DFT results

| Crystal | Symmetry | System | Functional | Remark | Result |
|---|---|---|---|---|---|
| orthorhombic SrPd2Sb(001) slab | Pnma | 9.5 Å film | DFT-HSE06 | - | calculated band-gap energy 0.0 eV |
| rhombohedral CrCl3 | - | ultrathin sheet, 1 layer | rev-vdW-DF2 | - | ΔHf -1.2 eV per atom |
| Be3Cd12As2Se13 | P1 | close pair | MACE-MPA-0+D3(BJ) (machine-learned potential) | - | energy change ΔE on forming the pair from isolated defects 0.267 eV |
| monoclinic Al6N2P3As | Cm | Pb atom occupying an Al lattice site (PbAl) (site 6 of 6), 1 in 18 | DFT-r2SCAN | - | substitutional energy 3.5 eV |
| trigonal InSiTe3 | P-31m | - | r²SCAN+D3(BJ)-ATM | - | calculated largest eigenvalue gap in the neighborhood of the Fermi level 0.694 eV; calculated highest occupied to lowest unoccupied eigenvalue gap 0.694 eV |
| orthorhombic RbKAgP | Amm2 | Sr atom occupying a Rb lattice site (SrRb), 1 in 8 | DFT-r2SCAN | - | unit-cell parameter a 5.985 Å; lattice parameter b 10.05 Å; cell parameter along the c axis 7.811 Å; doped-site bond distance d_avg, averaged over the 15 nearest neighbours 3.719 Å; volumetric strain based on volume per atom -1.528 % |
| Hf6VAs2 | P31m | Zr substituting for Hf (12-fold site), 1 in 18 | DFT (LDA) | doubtful: it includes the strain energy of another functional's geometry | substitutional energy 0.0 eV |
| Ra2SrPo3 | P-3m1 | - | DFT-PBEsol | - | directionally averaged hole effective mass (harmonic mean) 0.279 m_0; Hill shear modulus 15.46 GPa; Young's modulus E in the Hill approximation 39.26 GPa; stiffness matrix element C11 47.45 GPa; stiffness matrix element C12 15.23 GPa |
| hexagonal Zr3Mn3Ge2Si | P-62m | - | MACE-MPA-0 (machine-learned potential) | - | Hill shear modulus 63.94 GPa; Young's modulus E in the Hill approximation 163.3 GPa; stiffness matrix element C11 188.9 GPa; stiffness matrix element C12 64.23 GPa; stiffness matrix element C13 106.6 GPa; stiffness matrix element C33 168.5 GPa |
| Li2TlAsSe2S2 | Fmm2 | - | DFT-r2SCAN | - | speed of sound (longitudinal, polycrystalline) 3.184 km s⁻¹; shear sound speed (polycrystalline) 1.719 km s⁻¹; ΘD (elastic) 197.7 K |
| CuC4N2H4Cl2 | - | sheet | PBEsol+SOC | - | electron affinity 4.9 eV |
| monoclinic ordered Hf0.25Zr0.75TiN | Pm | - | DFT-r2SCAN | - | unit-cell parameter a 5.165 Å; lattice parameter b 3.162 Å; cell parameter along the c axis 10.38 Å |
| Ti2NiSi2 | P4/mbm | - | DFT-HSE06 | - | mean atomic volume 14 Å^3/atom |
| monoclinic Hf4Ta2NbC7 | C2/m | - | DFT-r2SCAN | - | mean atomic volume 12 Å^3/atom |
| tetragonal Nb4N3 | - | Au atom occupying a Nb lattice site (AuNb) (5-fold site), 1 in 20 | DFT-r2SCAN | - | substitutional energy 3.5 eV |
| FePd5 | - | (010) slab, about 11 Å thick, with Ni for the outermost Pd | HSE03 | doubtful: the result may owe much to the strain of another method's geometry | net spin moment 1.1 μB per atom |
| orthorhombic NbW2MoB4 | Amm2 | Al atom occupying a B lattice site (AlB) (site 1 of 3), 1 in 12 | DFT-r2SCAN | - | density of states within about 0.4 eV of the Fermi energy 0.375 states/eV per atom |
| monoclinic Ga6AlP2As5 | Cm | Zn atom occupying a Ga lattice site (ZnGa) (site 6 of 6), 1 in 12 | DFT-HSE06 | - | calculated largest eigenvalue gap in the neighborhood of the Fermi level 1.639 eV; calculated highest occupied to lowest unoccupied eigenvalue gap 0.000 eV |
| RuPd2Pt6 | Immm | - | vdW-DF2 | doubtful | net spin moment 0.5 μB per atom |
| tetragonal ordered Hf0.5Zr0.5In0.5Al0.5 | P4mm | neutral Zr-on-Hf antisite defect (ZrHf), 32-atom cell | HISS | - | density of states within about 0.4 eV of the Fermi energy 0.504 states/eV per atom |
| orthorhombic ZnVO3(010) slab | Cmcm | 15.2 Å film | HSEsol | - | maximum local spin moment 0.787 μB |
| tetragonal Fe13Sn2Ge | P4/mmm | - | PET-OMat-S (machine-learned potential) | - | incompressibility 119 GPa |
| orthorhombic ordered AlP0.5As0.5(100) slab | Pmn21 | 7.9 Å film | DFT-HSE06 | - | γ_surf 0.8 J/m² |
| orthorhombic BaPtGaPbGe | Aem2 | - | optB88-vdW | - | ΔHf -0.6 eV per atom |